[r²SCAN] Ag₅AuZn₆ (Cmmm, no. 65): interband ε_2 at 0.5 eV = 36, interband ε_2 at 0.75 eV = 9.2, interband ε_2 at 1 eV = 3.8, interband ε_2 at 1.25 eV = 2.0, interband ε_2 at 1.5 eV = 1.3, interband ε_2 at 2 eV = 4.6
[r²SCAN] SiO₂ (C2/m, no. 12): D_calc = 1.76 g/cm³ [observed: SiO2 (amorphous, fused quartz glass): density 2.2 g/cm³ (293 K)]
[r²SCAN] Ni₂Pd₂Zn₃ (R-3m, no. 166): PDOS(E_F) of nickel 3d orbitals per eV per atom of Ni = 0.95, PDOS(E_F) of palladium 4d orbitals per eV per atom of Pd = 0.18, PDOS(E_F) of zinc 3d orbitals per eV per atom of Zn = 0.010
[r²SCAN] RaHf(BO₃)₂ (R-3c, no. 167): hull distance = 0.0 meV per atom, cohesive energy = 6.91 eV/atom, D_calc = 6.48 g/cm³, ΔE_f with SOC = -3.185 eV/atom